1. PbGe (space group F-43m, No. 216), (110) surface plane, 9.1 Å thin film: PBEsol (remark: doubtful: it includes the strain energy of another functional's geometry) surface energy 0.6 J/m2